Simulation summary

With DD-r2SCANH with spin-orbit coupling, we obtain for CaSnP2Se6 (space group R3) an offset of the lowest direct gap above the band gap computed with DD-r²SCANH of 0.23 eV. Calculations on Li2CdSiO4 (space group Pmn21) with DD-r2SCANH with spin-orbit coupling yield an offset of the lowest direct gap above the band gap computed with DD-r²SCANH of 0.34 eV. Calculations on the silver niobium oxide AgNbO3 (space group Pmc21) with DD-r2SCANH with spin-orbit coupling yield an offset of the lowest direct gap above the band gap computed with DD-r²SCANH of 0.23 eV. With DD-r2SCANH with spin-orbit coupling, we obtain for Ag2SiP2 (space group I-42d) an offset of the lowest direct gap above the band gap computed with DD-r²SCANH of 0.02 eV. Calculations on AgC4N3 (space group R-3c) with DD-r2SCANH with spin-orbit coupling yield an offset of the lowest direct gap above the band gap computed with DD-r²SCANH of 0.00 eV. Calculations on CsNbB2O6 (space group Pmn21) with DD-r2SCANH with spin-orbit coupling yield an offset of the lowest direct gap above the band gap computed with DD-r²SCANH of 0.30 eV. Calculations on tetragonal double perovskite Sr2GaSbO6 with DD-r2SCANH with spin-orbit coupling yield an offset of the lowest direct gap above the band gap computed with DD-r²SCANH of 0.00 eV. With DD-r2SCANH with spin-orbit coupling, we obtain for ScIn(BO3)2 (space group R-3) an offset of the lowest direct gap above the band gap computed with DD-r²SCANH of 0.31 eV. Calculations on the lithium molybdenum oxide Li2MoO4 (space group Pmn21) with DD-r2SCANH with spin-orbit coupling yield an offset of the lowest direct gap above the band gap computed with DD-r²SCANH of 0.02 eV. With DD-r2SCANH with spin-orbit coupling, we obtain for CsSnI2Cl (space group Pmc21) an offset of the lowest direct gap above the band gap computed with DD-r²SCANH of 0.00 eV. Calculations on Au3TaTe4 (space group P-43m) with DD-r2SCANH with spin-orbit coupling yield an offset of the lowest direct gap above the band gap computed with DD-r²SCANH of 0.22 eV. Calculations on KLaSiS4 (space group P21) with DD-r2SCANH with spin-orbit coupling yield an offset of the lowest direct gap above the band gap computed with DD-r²SCANH of 0.07 eV. Calculations on KNbO3 (space group R3) with DD-r2SCANH with spin-orbit coupling yield an offset of the lowest direct gap above the band gap computed with DD-r²SCANH of 0.23 eV. Calculations on Zn2Sb3Br (space group C2/c) with DD-r2SCANH with spin-orbit coupling yield an offset of the lowest direct gap above the band gap computed with DD-r²SCANH of 0.25 eV. Calculations on AgBiO2 (space group P21/m) with DD-r2SCANH with spin-orbit coupling yield an offset of the lowest direct gap above the band gap computed with DD-r²SCANH of 0.62 eV. Calculations on Pb2OF2 (space group P42/nmc) with DD-r2SCANH with spin-orbit coupling yield an offset of the lowest direct gap above the band gap computed with DD-r²SCANH of 0.29 eV. With DD-r2SCANH with spin-orbit coupling, we obtain for the sodium lithium antimonide Na2LiSb (space group P63/mmc) an offset of the lowest direct gap above the band gap computed with DD-r²SCANH of 0.00 eV. Calculations on the silver gold selenide Ag3AuSe2 (space group Cmme) with DD-r2SCANH with spin-orbit coupling yield an offset of the lowest direct gap above the band gap computed with DD-r²SCANH of 0.00 eV. Calculations on the beryllium tungsten nitride Be3WN4 (space group P63mc) with DD-r2SCANH with spin-orbit coupling yield an offset of the lowest direct gap above the band gap computed with DD-r²SCANH of 0.17 eV. Calculations on tetragonal BiOI with DD-r2SCANH with spin-orbit coupling yield an offset of the lowest direct gap above the band gap computed with DD-r²SCANH of 0.07 eV. Calculations on the cesium gallium iodide CsGaI4 (space group I-42m) with DD-r2SCANH with spin-orbit coupling yield an offset of the lowest direct gap above the band gap computed with DD-r²SCANH of 0.00 eV. Calculations on the zirconium oxide ZrO2 (space group Pnma) with DD-r2SCANH with spin-orbit coupling yield an offset of the lowest direct gap above the band gap computed with DD-r²SCANH of 0.08 eV. With DD-r2SCANH with spin-orbit coupling, we obtain for LuTeI (space group P3m1) an offset of the lowest direct gap above the band gap computed with DD-r²SCANH of 0.86 eV. With DD-r2SCANH with spin-orbit coupling, we obtain for the barium zinc oxide BaZn2O3 (space group Cmc21) an offset of the lowest direct gap above the band gap computed with DD-r²SCANH of 0.00 eV. With DD-r2SCANH with spin-orbit coupling, we obtain for SrGeF (space group R-3m) an offset of the lowest direct gap above the band gap computed with DD-r²SCANH of 0.00 eV. Calculations on the silver zinc gallium telluride AgZn2GaTe4 (space group I-42m) with DD-r2SCANH with spin-orbit coupling yield an offset of the lowest direct gap above the band gap computed with DD-r²SCANH of 0.00 eV. Calculations on AlGeS3 (space group R-3) with DD-r2SCANH with spin-orbit coupling yield an offset of the lowest direct gap above the band gap computed with DD-r²SCANH of 0.27 eV. Calculations on scheelite-type LiScF4 with DD-r2SCANH yield an offset of the lowest direct gap above the band gap computed with DD-r²SCANH of 0.07 eV. With DD-r2SCANH with spin-orbit coupling, we obtain for Ag3AuS2 (space group I4132) an offset of the lowest direct gap above the band gap computed with DD-r²SCANH of 0.00 eV. With DD-r2SCANH, we obtain for the lithium scandium oxide LiScO2 (space group I41/amd) an offset of the lowest direct gap above the band gap computed with DD-r²SCANH of 0.02 eV. Calculations on the tungsten sulfide WS2 (space group R-3m) with DD-r2SCANH with spin-orbit coupling yield an offset of the lowest direct gap above the band gap computed with DD-r²SCANH of 0.38 eV. Calculations on Cs2SnICl3 (space group Aem2) with DD-r2SCANH with spin-orbit coupling yield an offset of the lowest direct gap above the band gap computed with DD-r²SCANH of 0.02 eV.